Computed values

Calculations on AgAu3Ge (C2/c) (on the lattice of AgAu3Sn) with r²SCAN yield a calculated band gap Eg of 0.0 eV. With r2SCAN+D3(BJ)-ATM, we obtain for Ti8AgPdZn2 (I4/mmm) (uniaxially strained by -0.5% along [001]) a D(E) averaged from about 0.4 eV below to about 0.4 eV above EF of 0.656 states/eV per atom, a strain energy of 0.086 meV/atom and an applied uniaxial stress (σ > 0 for tension) of -0.290 GPa. With SOGGA, we obtain for Co2MnGa (P4/mmm) (P4/mmm site ordering, fraction of unlike pairs = 33%) (remark: doubtful: the result may owe much to the strain of another method's geometry) a D(E) averaged from about 0.4 eV below to about 0.4 eV above EF of 0.826 states/eV per atom. With r²SCAN, we obtain for Nb8CuNi3 (C2/m) a density ρ of 8.780 g/cc, an average nearest-neighbor distance of 2.627 Å, a unit-cell parameter a of 8.395 Å, a length of lattice vector b of 7.053 Å, a c lattice constant of 6.620 Å and a β angle of the conventional unit cell of 108.5 °. With r²SCAN, we obtain for Sr2Mg5Si3 (P4mm) an E_form of -0.3 eV per atom. Calculations on V3S2Te4 (P3m1) (in the ferromagnetic phase) with HSE06 yield a net spin moment of 0.4 Bohr magnetons per atom. Calculations on ZnCdSn2O6 (R3) with r²SCAN yield an E_form of -1.7 eV per atom. With r2SCAN0, we obtain for Ag5Se2Cl (C2/m) a calculated band gap Eg of 2.7 eV. Calculations on LaPdIn2Si (I4mm) (+5.4% shear deformation between [001] and [100]) with SCAN yield a calculated band gap Eg of 0.0 eV. With rev-vdW-DF2, we obtain for Y2AuCu (Fm-3m) a volume of 22 Å3/atom. With PET-MAD-S 1.6+D3(BJ) (machine-learned potential), we obtain for RaSnF6 (R-3) a volume of 15 Å3/atom. Calculations on Ca2NiSi3 (P-62m) with r²SCAN yield an E_form of -0.5 eV per atom. With r2SCAN-L, we obtain for Ir2Ni2GeSi (P4mm) a D(E) averaged from about 0.2 eV below to about 0.2 eV above EF of 0.899 states/eV per atom. With r²SCAN, we obtain for Ta7Co (I4/mmm) a D(E) averaged from about 0.2 eV below to about 0.2 eV above EF of 0.752 states/eV per atom, a spin polarisation in the vicinity of the Fermi level of -4.19 % and a largest local spin magnetic moment μ_spin of 1.410 μ_B. Calculations on Zn2HgTe3 (P1) with PBEsol (remark: doubtful: the gap is so narrow that the bands may be inverted) yield a harmonic mean of the directional hole effective masses of 0.351 m₀. Calculations on Nb2Zr2CN3 (R-3m) with LAK yield a volume of 12 Å3/atom.